Simulation summary

At the DFT-PBEsol level, BaScAuTe3 (Cmcm) shows a calculated smallest direct gap of 0.306 eV. According to AM05, Mn6Co6WGe5 (P-62m) (far configuration) (remark: doubtful: it includes the strain energy of another functional's geometry) has an interaction energy of the pair (negative for attraction) of 0.231 eV. At the DFT-r2SCAN level, the point defect Au_Cu in CuNb2O6 (P-1) (1 out of 4) (remark: not the ground state) shows a calculated widest gap near the Fermi level of 1.084 eV and a calculated gap between filled and empty levels of 0.354 eV. As measured, CuNb2O6 (phase not stated) has a band gap of 1.9 eV (powder, p-type, solution combustion synthesis, calcined at 600 C). According to DFT-PBEsol, the (001) surface of IrIn3 (Cmcm) (8.7 Å film) has a work function of 3.93 eV. At the OFR2 level, In8SiGe3O4 (C2) (remark: doubtful: the average over energy may be far from the value at the Fermi level itself, and can even change the other way) shows a density of states within about 0.4 eV of the Fermi level of 0.141 states/eV per atom. At the r2SCAN+D3(BJ)-ATM level, the (100) BaCuGa3 surface (I4mm) (6.6 Å thick film) shows a surface energy of 0.97 J/m². According to DFT-HSE06, Pt6CuAgZn (Fmm2) has a calculated band gap of 0.00 eV. According to DFT-r2SCAN, Ba2YTaO6 (I4/m) has a formation energy of -3.52 eV per atom.